* magnesium iron tantalum oxide Mg2FeTaO6 (R3): PBEsol+U (remark: not the ground state) maximum site-projected spin moment 4.276 μB
* yttrium chromium manganese oxide Y2CrMnO6 (P21/c), (010) surface, thickness t = 11.3 Å: r²SCAN+rVV10 (remark: not the ground state) maximum site-projected spin moment 3.375 μB
* magnesium molybdenum fluoride MgMoF5 (C2/c): LDA (remark: not the ground state) maximum site-projected spin moment 1.877 μB
* CaAl2O4 (calcium monoaluminate) (P21/m), Nb substitutional on Al (NbAl) (site 2 of 2), 1 out of 8: PBEsol (remark: doubtful: differences from other cells or methods may come from unequal k-meshes, smearings or other settings) maximum site-projected spin moment 0.896 μB
* IrCs2OCl5 (Cmcm): r2SCAN maximum site-projected spin moment 0.880 μB
* barium ruthenium oxide BaRu2O8 (P-1): HISS maximum site-projected spin moment 0.474 μB
* magnesium copper oxide Mg4CuO5 (I4/mmm): HSE06 maximum site-projected spin moment 0.782 μB
* cadmium manganese bromide CdMn2Br6 (C2/m), nanosheet, thickness 1 layer: LDA maximum site-projected spin moment 4.331 μB
* calcium chromium niobium oxide Ca2CrNbO6 (P21/c), (010) surface, thickness t = 8.2 Å: r²SCAN+rVV10 (remark: not the ground state) maximum site-projected spin moment 2.515 μB
* InCrS3 (Cmc21), sheet, 2 layers: LDA maximum site-projected spin moment 3.249 μB
* rubidium manganese selenide Rb2Mn3Se4 (Ibam): optB88-vdW (remark: not the ground state) maximum site-projected spin moment 4.496 μB
* Al2Ga6NP7 (Pm), neutral Ga monovacancy (VGa) (site 4 of 6), 32 atoms/cell: PBEsol maximum site-projected spin moment 0.234 μB